First-principles data

Calculations on substitutional zinc on the gallium site (Zn_{Ga}) in AlGaO₃ (space group R32) (1 in 8) with mBJ yield a total spin moment ms of the cell of 1 μ_B and a maximum site-projected spin moment of 0.129 μ_B. Calculations on a neutral vacancy on the scandium sublattice (V_{Sc}) in AlScY₂N₄ (space group R3̄m) (32-atom cell) with DFT-LDA (remark: doubtful: the moment doesn't fit the electron count, so bands are partly filled on this k-mesh) yield a total spin moment ms of the cell of 1.399 μ_B and a maximum site-projected spin moment of 0.167 μ_B. Calculations on substitutional aluminum on the silicon site (Al_{Si}) in 3C-SiC (space group F4̄3m) (1 in 27) with TPSS (remark: doubtful: the moment doesn't fit the electron count, so bands are partly filled on this k-mesh) yield a total spin moment ms of the cell of 0.778 μ_B and a maximum site-projected spin moment of 0.040 μ_B. Calculations on a neutral vacancy on the lithium sublattice (V_{Li}) (site 2 of 2) in AlInLi₂S₄ (space group I4̄) (32-atom cell) with DFT (PBE) yield a total spin moment ms of the cell of 1 μ_B and a maximum site-projected spin moment of 0.223 μ_B. With DFT (PBE), we obtain for a neutral hydrogen interstitial (Hᵢ) in α-cristobalite SiO₂ (space group P4₁2₁2) (24-atom cell) a total spin moment ms of the cell of 1 μ_B and a maximum site-projected spin moment of 0.380 μ_B. Calculations on substitutional arsenic on the selenium site (As_{Se}) (site 1 of 4) in ZnCd₃Se₄ (space group P3m1) (25% As) with DFT (PBE) (remark: doubtful) yield a total spin moment ms of the cell of 0.062 μ_B and a maximum site-projected spin moment of 0.020 μ_B. With r2SCAN meta-GGA, we obtain for substitutional gallium on the germanium site (Ga_{Ge}) (site 1 of 3) in Ge₃SiO₈ (space group Pmmm) (1 in 9) (remark: doubtful) a total spin moment ms of the cell of 0.223 μ_B and a maximum site-projected spin moment of 0.013 μ_B. With DFT (PBEsol), we obtain for a neutral vacancy on the tellurium sublattice (V_{Te}) (next to 3 Mn and 1 Zn) in ZnMnTe₂ (space group R3m) (28-atom cell) (remark: not the ground state; doubtful) a total spin moment ms of the cell of 35 μ_B.